DFT results

crystal, case, theory, remark, result
"Hf0.5Zr0.5O2 in the polar orthorhombic phase (space group Pca2_1, No. 29) with uncompensated V_O on 1.56% of O sites", "(001) film at +2% biaxial strain, one quasi-random Hf16Zr16O63 cell, lowest unconstrained path found for polarization reversal in 32 formula units", r2SCAN+rVV10, not checked against measurements; the path passes a structure below both polar states; the saddle is unconfirmed; a path that begins at a vacancy wasn't tried, energy barrier for polarization reversal 25.4 meV per formula unit
polar orthorhombic (Pca21) HfO2 with Er on 6.25% of the cation sites and compensating vacancies on 1.56% of the O sites, "(001) film at 0% biaxial strain, one quasi-random Hf30Er2O63 cell, uniform polarization reversal with oxygen crossing the cation planes, through Pbcm", r2SCAN+rVV10, not checked against measurements, "energy barrier for polarization reversal 167.1 meV per formula unit; energy difference between the reversed and initial states at fixed dopant positions 2.9 meV per formula unit; ferroelectric polarization Ps along c, half of the total reversal 2P_s 67.3 μC/cm²"
Pca2₁ ZrO2 with 6.25% Sc on cation sites and 3.12% H on anion sites, "stress-free, one quasi-random Zr30Sc2O62H2 cell, uniform polarization reversal with the polar and spacer layers swapping roles", DFT-r2SCAN, not checked against measurements; another path to the same state is lower, energy barrier for polarization reversal 90.1 meV per formula unit
"Ca/O co-substituted wurtzite AlN (2.08% of cation sites Ca, 2.08% of anion sites O)", "stress-free, one quasi-random Al47CaN47O cell, lowest unconstrained path found for polarization reversal in 48 formula units", DFT (LDA), not checked against measurements, energy barrier for polarization reversal 87.1 meV per formula unit
"HfO2:(Al,V) in the polar Pca2₁ phase, on 6.25% and 6.25% of cation sites respectively", "stress-free, one quasi-random Hf28Al2V2O64 cell, lowest unconstrained path found for polarization reversal in 32 formula units", DFT-r2SCAN, not checked against measurements; the path passes a structure below both polar states, energy barrier for polarization reversal 6.5 meV per formula unit
polar orthorhombic (Pca21) Hf0.5Zr0.5O2 with Ce on 6.25% of the cation sites, "(001) film at +3% biaxial strain, one quasi-random Hf15Zr15Ce2O64 cell, lowest unconstrained path found for polarization reversal in 32 formula units", r2SCAN+rVV10, not checked against measurements; the path passes a structure below both polar states; its saddle is one of uniform reversal, energy barrier for polarization reversal 6.2 meV per formula unit
"Hf/C co-substituted wurtzite Al0.75Sc0.25N (4.17% of cation sites Hf, 4.17% of anion sites C)", "stress-free, one quasi-random Al34Sc12Hf2C2N46 cell, uniform polarization reversal through the layered hexagonal structure", DFT-r2SCAN, not checked against measurements, "energy barrier for polarization reversal 115.1 meV per formula unit; energy difference between the reversed and initial states at fixed dopant positions 1.8 meV per formula unit; ferroelectric polarization Ps along c, half of the total reversal 2P_s 110.8 μC/cm²"
wurtzite AlN with P on 8.33% of the anion sites, "stress-free, Al48P4N44 cell, lowest unconstrained path found for polarization reversal in 48 formula units", r2SCAN+rVV10, not checked against measurements, energy barrier for polarization reversal 85.7 meV per formula unit
wurtzite Zn0.67Mg0.33O with Li on 8.33% of the cation sites and compensating vacancies on 4.17% of the O sites, "stress-free, one quasi-random Zn28Mg16Li4O46 cell, lowest unconstrained path found for polarization reversal in 48 formula units", r2SCAN+rVV10, not checked against measurements, energy barrier for polarization reversal 36.0 meV per formula unit
"(Be, Ti)-codoped w-AlN with Be on 16.7% and Ti on 16.7% of cation sites", "stress-free, one quasi-random Al32Be8Ti8N48 cell, uniform polarization reversal through the layered hexagonal structure", DFT-r2SCAN, not checked against measurements, "energy barrier for polarization reversal 145.4 meV per formula unit; energy difference between the reversed and initial states at fixed dopant positions -0.6 meV per formula unit; ferroelectric polarization Ps along c, half of the total reversal 2P_s 129.2 μC/cm²"
polar orthorhombic (Pca21) ZrO2 with Ba on 6.25% of the cation sites and compensating vacancies on 3.12% of the O sites, "(001) film at -2% biaxial strain, one quasi-random Zr30Ba2O62 cell, uniform polarization reversal with oxygen crossing the cation planes, through Pbcm", r2SCAN+rVV10, not checked against measurements, "energy barrier for polarization reversal 103.1 meV per formula unit; energy difference between the reversed and initial states at fixed dopant positions 0.1 meV per formula unit; ferroelectric polarization Ps along c, half of the total reversal 2P_s 56.8 μC/cm²"
wurtzite ZnO with Ca on 25% of the cation sites, "(0001) film at 0% biaxial strain, one quasi-random Zn36Ca12O48 cell, uniform polarization reversal through the layered hexagonal structure", DFT-r2SCAN, not checked against measurements, "energy barrier for polarization reversal 164.0 meV per formula unit; energy difference between the reversed and initial states at fixed dopant positions 5.2 meV per formula unit; ferroelectric polarization Ps along c, half of the total reversal 2P_s 70.3 μC/cm²"